Calculated properties

## yttrium-doped wurtzite AlN (33.3% of cation sites), cell and ions relaxed to zero stress, one Al32Y16N48 SQS cell, single ferroelectric domain
r2SCAN+rVV10 results
remark: this method missed its lab check
piezoelectric strain coefficient d33: 17.3 pm/V
piezoelectric strain coefficient d31: -7.5 pm/V
piezoelectric strain coefficient d15: -5.7 pm/V
d33,f of a substrate-clamped film along the c axis: 9.25 pm/V

## •Ga≡As3 defect near the Al2O3/In0.5Ga0.5As(110) interface, 1.1 Å inside In0.5Ga0.5As from interface 1, the top In0.5Ga0.5As (110) surface capped by Al2O3
HSE06 hybrid DFT results
remark: one site in one model; this method missed its lab check
a_iso (69Ga, atom with the most spin, q = 0): 1129.7 MHz

## β-Si3N4, pair made of a Mg atom occupying a Si lattice site and a N monovacancy, q = 0, S = 1/2, 3-fold coordinated N site with a mean Si–N distance of 1.73 Å, approximate Cs symmetry
r2SCAN on HSE06 geometries results
remark: this charge is never the stable one
total spin-up minus spin-down population of the Mg atoms: 0.11 electrons
total spin-up minus spin-down population of the N atoms: 0.35 electrons
total spin-up minus spin-down population of the Si atoms: 0.54 electrons

## reaction Al(EtCp)(CH3)* → Al(CH3)* + (EtCp)* on Al/Ir-terminated IrAl(110)
harmonic transition-state theory on rev-vdW-DF2 results
remark: this method missed its lab check on barriers
log10 k_f(200 °C) in s⁻¹: 9.8
log10 k_f(300 °C) in s⁻¹: 10.3
log10 k_f(400 °C) in s⁻¹: 10.7
log10 of the site-normalized backward rate constant in s⁻¹ at unit coverages, 300 °C: 9.1

## amorphous In-Ga-Zn oxide (In:Ga:Zn = 3:2:1)
HSE06 hybrid DFT results
remark: a learned potential made the glass; this method's gaps are too narrow, to judge by measurements; larger cells give narrower gaps
theoretical gap measured between the tail states: 2.41 eV

## BAs (space group F-43m), coherent twin boundary on (111), a rotation twin
HSE06 on r2SCAN geometries results
electron potential-energy step across the fault, towards the cation face: -0.031 eV

## amorphous SiO2 with 4.1 OH per 100 Å² of surface, bis(diethylamino)silane adsorbed on a full inhibitor layer of (dimethylamino)trimethylsilane (bound by SiMe3(NMe2) + H* → SiC3H9* + C2H7N; 2.8 per nm²), less one molecule per cell,, A = 1.45 nm², P = 10 Pa
transition-state theory on HSE06-D3(BJ)//r2SCAN+rVV10 results
remark: not checked against measurements; one patch of a glass that a learned potential made; the slab has a lower form; with estimated vibrations
log10 of the equilibrium site occupancy (fraction of sites) by the intact molecule at 250 °C, neglecting reactions: -8.5

## polar orthorhombic (Pca21) Hf0.5Zr0.5O2 with Se on 3.12% of the anion sites, zero stress, single Hf16Zr16O62Se2 SQS, single domain, axis 1 ∥ long axis, axis 3 ∥ P (fluorite reference)
r2SCAN meta-GGA results
remark: not checked against measurements
elastic modulus C44: 60 GPa
elastic modulus C55: 84 GPa
elastic modulus C66: 122 GPa

## gas-phase dissociative electron attachment e⁻ + Ta(iPr)Cl4 → Ta(iPr)Cl3 + Cl⁻
ωB97M-V//ωB97X-D3(BJ) results
remark: not checked against measurements
minimum energy thermochemically required for the reaction at 0 K: 0.18 eV

## hydroxylated m-ZrO2(-111) slab carrying 4.5 bridging OH per nm², reaction O-H* + MoCl5 → O-MoCl4* + HCl at a full inhibitor layer of aniline (bound by aniline + OH* → C6H6N* + H2O; 2.3 per nm²), A = 1.33 nm², P = 10 Pa
transition-state theory on HSE06-D3(BJ)//r2SCAN+rVV10 results
remark: not checked against measurements; from a constrained structure, not a true saddle; the separated products may be too high; with estimated vibrations
log10(r_net / s⁻¹) per site at 250 °C, competing reactions neglected: 0.3
log10(r_net / s⁻¹) per site at 400 °C, competing reactions neglected: 3.0
log10(r_net / s⁻¹) per site at 550 °C, competing reactions neglected: 4.0

## amorphous In-Zn oxide (In:Zn = 1:3), Zn atom (neighbours O at 1.97, 1.97 and 2.07 Å; H at 1.61 Å; nearest metal Zn at 2.63 Å; 1.61 Å from the defect) at interstitial H (charge -1; as H on metal; nearest metals Zn at 1.6 Å, Zn at 1.7 Å, In at 2.7 Å, Zn at 2.7 Å and In at 2.8 Å)
HSE06 ΔSCF on r2SCAN geometries results
remark: not checked against measurements; a learned potential made the glass; usually not the lowest form at this charge; without the cell's charged background, about 0.2 eV higher per unit of positive charge
zinc 2p core-level binding energy minus its mean value in the film without defects: 0.33 eV

## copper niobium telluride (CuNbTe2) (space group P2_1/m), r²SCAN meta-GGA geometry, axes labelled c, a, b from longest to shortest
LAK + Boltzmann transport with a constant mean free path results
remark: the same calculation in r2SCAN missed its lab check; so anisotropic that a polycrystal's value can lie far from the mean
Hall carrier concentration n_H at 295 K (from the magnitude of the mean R_H): 2.40 ×10²² cm⁻³
carrier Hall mobility normalised to a mean free path of 1 nm at 295 K: 0.620 cm²/Vs

## indium gallium oxide (amorphous, 1 In per 1 Ga), Ga atom (bonded to 5 O; 2.33 Å from the defect) at interstitial H (charge -1; as a hydroxyl; nearest metals Ga at 2.3 Å, In at 2.5 Å, In at 2.7 Å, In at 2.7 Å and In at 2.9 Å)
HSE06 on r2SCAN geometries results
remark: such values missed their lab check; a learned potential made the glass; metals trap two of the electrons, and in HSE06 such forms are almost never as stable as charge +1
⁷¹Ga NMR quadrupolar coupling parameter C_Q: -17.5 MHz

## molybdenum phosphide (MoP) (space group P-6m2), freestanding (10-10) thin film (t = 1.12 nm), 8 atomic layers thick, different top and bottom surfaces, ordered adsorption of F (9.7 atoms/nm²) on the P-terminated top only, conduction along [0001] at 300 K
r2SCAN meta-GGA results
remark: not checked against measurements
G_ball/W: 7.04 G₀/nm
area-normalized ballistic conductance: 0.486 ×10¹⁵ S/m²
ballistic conductance per unit area relative to bulk: 0.662
σ/σ_bulk (same constant τ): 0.390
ballistic conductance relative to the clean film along the same crystal direction: 0.873

## aluminum nitride (AlN) (space group P6_3mc), ordered substitutional alloy with C occupying 1/8 of the N sites, wurtzite structure, neutral Al8N7C cell of symmetry Cm, in shear on (10-10) along [-12-10], other stresses relaxed
r2SCAN meta-GGA results
remark: the cell distorts with no load, and only one orientation of that was followed
length of the most stretched Al–N bond at 0% shear strain: 1.895 Å
length of the most stretched Al–N bond at 1.4% shear strain: 1.900 Å
length of the most stretched Al–N bond at 3.5% shear strain: 1.907 Å
length of the most stretched Al–N bond at 7% shear strain: 1.917 Å
length of the most stretched Al–N bond at 10.5% shear strain: 1.928 Å
length of the most stretched Al–N bond at 14% shear strain: 1.938 Å

## *BHN(CH3)2 → *BN(CH3)2 + *H over Mo(110)
RPBE//rev-vdW-DF2 results
forward barrier E_a,fwd, referenced to the adsorbed reactant: 0.33 eV

## amorphous In-Ga-Zn oxide (In:Ga:Zn = 1:2:1), Zn atom (with a share of the trapped electrons; neighbours O at 1.89, 1.98 and 2.04 Å; nearest metal Ga at 2.38 Å; 3.44 Å from the defect) at an O vacancy holding one H (charge -1; as H on metal; the missing O was bonded to 1 In, 2 Ga and 1 Zn; nearest metals Zn at 1.8 Å, In at 2.2 Å, Ga at 2.4 Å, Ga at 3.1 Å and Zn at 3.4 Å)
HSE06 ΔSCF on r2SCAN geometries results
remark: not checked against measurements; a learned potential made the glass; it may ionize in a larger cell; metals trap two of the electrons, and in HSE06 such forms are almost never as stable as charge +1; without the cell's charged background, about 0.2 eV higher per unit of positive charge
zinc 2p core-level binding energy minus its mean value in the film without defects: -0.61 eV

## CHNH2 adsorbed on the Ru(10-11) surface
optB88-vdW//rev-vdW-DF2 results
remark: the same calculation in rev-vdW-DF2 missed its lab check
formation energy w.r.t. CH4(g) + NH3(g) + H2(g): 0.28 eV

## Si2N2O (space group Cmc21), Cu on Si's site, charge -1, spin 1, about C1 symmetry, nucleus: N with 2 Si at 1.69 Å and 1 Cu at 1.89 Å, 1.89 Å from the atom with the most spin
r2SCAN on HSE06 geometries results
remark: in a test radical the isotropic part was over 25% off the all-electron value
a_iso(¹⁴N): 23.8 MHz
nitrogen-14 anisotropic hyperfine parameter (A∥ − a)/2: 5.98 MHz

## second transition state in the aqueous cleavage of the Si-Si bond of Si(OH)3-SiH3 (a cluster model of silicon) by NH2O⁻, 3 further explicit waters, etchant at 1 mol/L, associative path; at this point: Si-Si breaks
ωB97M-V/SMD//B3LYP-D4 results
WBI of the Si–Si bond to the leaving group: 0.33
IAO atomic charge at the Si centre: 1.79 e
leaving Si atom charge (IAO): -0.21 e

## zinc blende InAs (space group F-43m), Zr atom occupying an In lattice site, charge state +1, free-carrier scattering neglected
HSE06 (partly with r2SCAN force constants) + T-matrix and Boltzmann transport results
remark: the same calculation in r2SCAN missed its lab check on dopants that give free carriers; the defect's scattering is probably a little low
defect concentration at which κ_latt(300 K) is 10% below its defect-free value: 1.3e+19 cm^-3
defect concentration at which κ_latt(300 K) is 50% below its defect-free value: 2.1e+20 cm^-3

## interstitial B at the metastable form of the coincidence interface of IrAl(110) with O-terminated α-quartz SiO2(0001), one impurity atom per 1.27 nm², near-coincidence match of 10:6 surface cells, in-plane rotation 0°, misfit accommodated by straining SiO2 1.4% and -0.6%
r2SCAN meta-GGA results
remark: not checked against measurements; an idealized interface, with no sites tried inside the SiO2; the partner has distorted; the clean interface may be only metastable; the host has moments that may be an artifact
lowest segregation energy relative to an interstitial site in bulk IrAl (negative = favored): -5.73 eV

## hydrogen-passivated Si(100)-2×1 surface with a single H on every dimer atom, C atom (in C5H3F6O2; bonded to 2 C and O) of reacted hexafluoroacetylacetone (enol) (turned into C5H3F6O2 (with H from the slab, on Si)), surface coverage 0.85 nm⁻²
PBEsol ΔSCF on r2SCAN+rVV10 geometries results
remark: its lab check passed, but had no case like this; other products may be lower
C 1s core-level binding energy (CLBE, from the surface's pre-adsorption vacuum level, aligned to one measured peak): 291.57 eV

## amorphous In-Ga-Zn oxide (In:Ga:Zn = 2:2:1), In atom (bonded to 6 O; to 5 O without the defect; 2.86 Å from the defect) at interstitial H (charge -1; as a hydroxyl; nearest metals Ga at 2.7 Å, In at 2.7 Å, In at 2.8 Å, In at 2.9 Å and In at 3.1 Å)
r2SCAN meta-GGA results
remark: not checked against measurements; a learned potential made the glass; metals trap two of the electrons, and in HSE06 such forms are almost never as stable as charge +1; without the cell's charged background, about 0.2 eV higher per unit of positive charge; with the core hole its sign may differ
initial-state In 1s core-level binding energy shift relative to the In average in the defect-free film: 0.02 eV
change in the atom's initial-state In 1s binding energy on introducing the defect: 0.06 eV